Calculations on vanadium (V, which isn't a vacancy) on Y's site in cubic Y2O3 (Ia-3) (on the 24d site with 6 O neighbours at a mean 2.28 Å) with r2SCAN with HSE06 band edges (remark: this method missed its lab check on levels) yield a no-phonon line energy for hole trapping by the defect in charge state 0 of 2.93 eV, a relaxation energy E_rel (hole capture, initial charge 0) of 1.14 eV, a mean phonon energy of the q → q + 1 hole-capture transition with q = 0 of 60 meV, a lower bound to the Huang-Rhys S factor for hole capture at a centre in charge state 0 of 19.0, a ΔEb (classical, nonradiative hole capture, q = 0) of 0.71 eV and an emission bandwidth at 300 K for hole capture by a center of charge 0 of 0.68 eV.